First-principles data

hexagonal MoN<sub>2</sub> (P6<sub>3</sub>/mmc) by DD-RSH-CAM → computed bandgap energy 1.4 eV
monoclinic SnCa<sub>2</sub>F<sub>8</sub> (C2/m), in the unit cell of Sr<sub>2</sub>SnF<sub>8</sub> by RS-DDH → computed bandgap energy 10.0 eV
orthorhombic Zn<sub>3</sub>SSe<sub>2</sub> (Immm) by LDA (VWN) → computed bandgap energy 0.0 eV
MgHfN2 (R-3m), on the lattice of MgTiN2 by GGA-PBEsol → computed bandgap energy 0.6 eV